First-principles data

a-InGaZnO4 (low density, 5.24 g/cc), 12 O atoms (those within 4 Å of the defect) at an O vacancy holding one H (charge +1; as H on metal; the missing O was bonded to 2 Ga and 2 Zn; nearest metals Ga at 1.8 Å, Ga at 1.9 Å, Zn at 2.6 Å, Zn at 3.3 Å and Zn at 3.6 Å)
functional: r²SCAN
remark: not checked against measurements; a learned potential made the glass; without the cell's charged background, about 0.2 eV higher per unit of positive charge
mean initial-state O 1s binding-energy shift (relative to the same atoms without the defect): 0.05 eV